{"compound": "orthorhombic Ag₇AuSn", "space_group": "Imm2", "method": "SevenNet-l3i5 (machine-learned potential)", "formation energy [eV/atom]": 0.0}
{"compound": "(100) tetragonal InAl₄PSb₄ surface", "space_group": "I4̄", "system": "14.4 Å thick", "method": "GGA-PBEsol", "electron affinity [eV]": 4.4}
{"compound": "(010) monoclinic ZrWMoN₂ surface", "space_group": "Cc", "system": "5.2 Å thick", "method": "GGA-PBEsol", "surface energy [J/m2]": 2.4}
{"compound": "trigonal Ge", "space_group": "P3̄m1", "system": "Ti substitutional, 1/36 substitution", "method": "r2SCAN+rVV10", "remark": "doubtful", "substitution energy [eV]": 1.2}
{"compound": "rhombohedral InAlTe₂", "space_group": "R3m", "method": "r²SCAN", "volume [Å³/atom]": 29}
{"compound": "(110) L21 HfPd₂Sn surface", "system": "4.6 Å thick", "method": "r²SCAN", "mean distance to the nearest neighbour [Å]": 2.711, "distance between the film's outermost nuclei [Å]": 2.630, "shortest distance between two atoms [Å]": 2.638}
{"compound": "Sc3CuCd3Si2", "space_group": "P-62m", "method": "WC", "computed band gap [eV]": 0.0}
{"compound": "NbPd", "system": "film, in (100) orientation,, approximately 9 Å thick, indexed in the unit cell of the ordered structure", "method": "optB88-vdW", "work function [eV]": 4.6}
{"compound": "(100) tetragonal Sr₂Pd₄As₃ surface", "space_group": "I4̄m2", "system": "8.5 Å thick", "method": "SCAN+rVV10", "computed band gap [eV]": 0.0}
{"compound": "paramelaconite (Cu₄O₃)", "system": "Zn atom occupying a Cu lattice site (4-fold site), 1/16 substitution", "method": "SevenNet-l3i5 (machine-learned potential)", "substitution energy [eV]": -1.2}
{"compound": "SrZrPt₂", "system": "film, in (110) orientation,, ≈10-Å-thick layer with the outermost Sr substituted by Ca, indices in the ordered crystal's lattice basis", "method": "r²SCAN", "density of states within about 0.2 eV of the Fermi level [states/eV per atom]": 0.575}
{"compound": "Al2AsN", "space_group": "Cm", "method": "SG4", "mean electron effective mass [m_e]": 0.19}
{"compound": "(100) tetragonal InAl₈ surface", "space_group": "I4/mmm", "system": "4.4 Å thick", "method": "GGA-PBEsol", "mean distance to the nearest neighbour [Å]": 2.779, "distance between the film's outermost nuclei [Å]": 2.874, "shortest distance between two atoms [Å]": 2.748}
{"compound": "(100) tetragonal VO₂ surface", "space_group": "I4/m", "system": "15.0 Å thick", "method": "HSE03", "largest spin moment on one atom [μB]": 1.081}
{"compound": "rhombohedral CdZn₅S₅Se", "space_group": "R3", "system": "neutral Cu at an interstitial site, 24-site supercell", "method": "Hartree-Fock", "largest spin moment on one atom [μB]": 0.174}
{"compound": "tetragonal InPO₄", "space_group": "I4̄", "measured": "InPO4 (orthorhombic, Cmcm): refractive index = 1.608 (least principal value)", "method": "GGA-PBEsol", "lowest optical phonon at the zone centre (negative if imaginary) [cm⁻¹]": 99.02, "mean electronic relative permittivity": 2.542, "long-wavelength refractive index (mean over directions)": 1.594, "birefringence (extraordinary less ordinary index)": 0.014}
{"compound": "tetragonal Pt₂Cu", "space_group": "I4₁/amd", "method": "rMS-RPBEl", "remark": "doubtful", "density of states within about 0.4 eV of the Fermi level [states/eV per atom]": 0.441}
{"compound": "(112̄0) rhombohedral ZnInAsTe surface", "space_group": "R3m", "system": "10.7 Å thick", "method": "GGA-PBEsol", "ionization energy [eV]": 5.0}
{"compound": "(001) cubic YPo surface", "space_group": "Fm3̄m", "system": "6.2 Å thick", "method": "r²SCAN", "work function [eV]": 3.3}
{"compound": "MnAl", "space_group": "I41/amd", "system": "(101) surface, 6.6 Å film", "method": "PBEsol+SOC", "work function [eV]": 4.1}
{"compound": "tetragonal LiAgCl₂", "space_group": "I4̄2d", "system": "neutral Cl vacancy defect, 32-site supercell", "method": "r²SCAN", "net spin moment of the cell [μB]": 1, "largest spin moment on one atom [μB]": 0.134}
{"compound": "orthorhombic Mg₆Pt₈ZnCd", "space_group": "Cmmm", "method": "BLYP", "remark": "doubtful: it includes the strain energy of another functional's geometry", "formation energy [eV/atom]": -0.9}
{"compound": "ZrSnPtS6", "space_group": "P3m1", "system": "Ta substituting for Zr, 1 in 4", "method": "B3LYP", "computed widest gap near the Fermi level [eV]": 0.638, "computed gap between filled and empty levels [eV]": 0.000}
{"compound": "tetragonal HgZnC₄N₄Se₄", "space_group": "I4̄", "system": "B atom occupying a C lattice site, 1/8 substitution", "method": "r2SCAN+rVV10", "remark": "doubtful: it includes the strain energy of another functional's geometry", "substitution energy [eV]": 0.7}